Zr3Al (111) surface (space group Pm-3n); r²SCAN; work function: 3.56 eV
Ti12N13 (0001) surface (space group P-3m1); r2SCAN+rVV10; work function: 6.91 eV
Rh3In5GaTe (100) surface (space group Fmm2); r²SCAN; work function: 4.20 eV
Sc2TaNb20S40 (001) surface (space group P-1); LDA; work function: 5.35 eV
TiSb2 (110) surface (space group I4/mcm); r²SCAN; work function: 4.97 eV
Y5Si3 (0001) surface (space group P63/mcm); r²SCAN; work function: 2.35 eV [experimental value: Y5Si3 (P63/mcm): work function 3.5 eV]
Y4Sb3O (31-1) surface (space group C2/m); r²SCAN; work function: 3.51 eV
LiTiTa3N5 (100) surface (space group C2/m); r²SCAN; work function: 3.71 eV